Computed values

Pd₄Ge₄SeS₃ (space group P1) by PET-OMat-S (machine-learned potential) => speed of sound (shear waves, polycrystal) 2.668 km s⁻¹, θ_D from elastic constants 338.4 K